Ba2NiUO6 (Fm-3m)
functional: r2SCAN+U, Reuss's bound at 300 K
bulk modulus at 300 K (Reuss average, r2SCAN+U): 118.6 GPa

ScCr(BO3)2 (R-3)
functional: r2SCAN+U
ρ_calc: 3.81 g/cm^3
decomposition energy ΔEd (compound minus competing phases): 2 meV atom⁻¹

orthorhombic In2O6SnZn (Ibca, orthorhombic), (1 1 1) facet
functional: r2SCAN
E_vac − E_VBM: 6.4 eV

orthorhombic CaPtZn2 (Pnma, orthorhombic)
functional: r2SCAN
magnetization M: 0.0 μB per atom

monoclinic Be2Te3Zn (Cc, monoclinic)
functional: r2SCAN
maximum directional lattice thermal conductivity at 300 K from the Boltzmann transport equation with r2SCAN: 18.67 W/(m·K)

Ba4Sn2Bi5 (P2/m)
functional: r2SCAN
calculated bandgap: 0.0 eV

tetragonal BHf5N4 (I4/m, tetragonal)
functional: r2SCAN
width of the hyperbolic energy window: 0.00 eV
CIE 1976 a,b chroma: 28
CIE L*: 70
redness (a*): 17
CIELAB b*: 21
minimum plasma frequency over polarization directions: 5.74 eV

cubic MgSn3 (Pm-3m, cubic)
functional: PBEsol
bulk modulus B0: 52 GPa

tetragonal GaO3Si (I41/a, tetragonal)
functional: r2SCAN
formation energy per atom: -2.4 eV atom⁻¹

tetragonal Ca4O5Zn (I4, tetragonal)
functional: r2SCAN
ε(0): 22

ε-ditungsten carbide, (21-31) facet
functional: r2SCAN
specific surface energy: 3.0 J/m²

monoclinic S3Sc6Se2 (C2/m, monoclinic)
functional: r2SCAN
shear modulus μ: 45 GPa
E-modulus: 114 GPa